r2SCAN+rVV10 with HSE06 band edges gives Pm-3m BaZrO3(110) on Fm-3m Rb2Te(110) an E_v(BaZrO3) - E_v(Rb2Te) of -2.15 eV and an E_c(BaZrO3) - E_c(Rb2Te) of 0.00689 eV.
r2SCAN+rVV10 gives the Pt6Si5(001) [P21/m]/PtCoO2(11-20) [R-3m] interface, lattice match 3 an ideal work of separation (W_sep) of 2.98 J/m^2, a shortest interfacial contact distance of 1.72 angstrom and a contact potential across the interface of -0.0583 eV.
r2SCAN+rVV10 predicts that the Pd3Sn(111) [Pm-3m]/potassium tetrafluoroaluminate (102) [P4/mbm] interface has a shortest interfacial contact distance of 2.40 angstrom and a dipole potential step across the interface of 0.918 eV.
r2SCAN+rVV10 predicts that the molybdenum(110) [Im-3m]/HoTl(110) [Pm-3m] interface, lattice match 2 has an ideal work of separation (W_sep) of 3.25 J/m^2, a shortest interfacial contact distance of 2.90 angstrom and a contact potential across the interface of 0.791 eV.
r2SCAN+rVV10 gives the bismuth metasilicate (100) [Cmc21]/Ge2ON2(110) [Cmc21] interface an ideal work of separation (W_sep) of 1.93 J/m^2, a shortest interfacial contact distance of 1.78 angstrom and a dipole potential step across the interface of -2.09 eV.
r2SCAN+rVV10 predicts that the monolayer titanium trisulfide/nickel ditelluride interface has an unrelaxed separation energy per unit area of 0.366 J/m^2, a monolayer–substrate separation of 3.22 angstrom, a WF of the contact of 4.65 eV and a ΔE_vac on adding the sheet of 0.376 eV.
r2SCAN+rVV10 predicts that the SrNbO3(100) [Pnma]/zirconium diboride (10-11) [P6/mmm] interface has an ideal work of separation (W_sep) of 2.94 J/m^2, a shortest interfacial contact distance of 2.06 angstrom and a contact potential across the interface of -0.167 eV.
r²SCAN gives YO (Fm-3m) (remark: the crystal is unstable) an exothermicity of the reaction with Mg(s) of 1.62 eV per Mg atom.
r2SCAN+rVV10 gives the zirconium monogermanide (010) [Pnma]/thallium iodide (010) [Cmcm] interface (remark: this method failed a lab check: work of separation) an ideal work of separation (W_sep) of 0.811 J/m^2.
r2SCAN+rVV10 with HSE06 band edges gives P63mc ZnO(0001)A on F-43m BP(111)B an E_v(ZnO) - E_v(BP) of -2.40 eV and an E_c(ZnO) - E_c(BP) of -1.83 eV.
HSE06 with r2SCAN's spin-orbit shift gives an In2Se3-oct/In2Se3-tet heterobilayer (remark: unreliable, as it has next to no gap) a computed bandgap of In2Se3-tet of 1.50 eV and a computed bandgap of In2Se3-oct of 1.50 eV.
r2SCAN+rVV10 with HSE06 band edges predicts that a magnesium(0001) [P63/mmc] contact on gallium(II) sulfide (0001) [P63/mmc] (remark: this method failed a lab check: a barrier's change between two metals on one substrate) has an n-SBH of 0.282 eV and a p-SBH of 2.00 eV.
r²SCAN predicts that a film of Fe3Ru on a-Al2O3 (remark: a learned potential made the glass; this method failed a lab check: effective work function on HfO₂) has an EWF of 4.61 eV.
HSE06 gives Ca3AsBr3 (Pm-3m, No. 221) a computed bandgap of 2.53 eV.
r2SCAN+rVV10 with HSE06 band edges gives Sr2ZnN2(001) [I4/mmm] on a lanthanum stannate (100) [Fd-3m] substrate an E_v(Sr2ZnN2) - E_v(La2Sn2O7) of 2.11 eV and an E_c(Sr2ZnN2) - E_c(La2Sn2O7) of -0.706 eV.
r2SCAN+rVV10 predicts that the Sb2Te(0001) [P-3m1]/Ca3VN3(001) [Cmcm] interface has a shortest interfacial contact distance of 2.77 angstrom and a dipole potential step across the interface of 1.94 eV.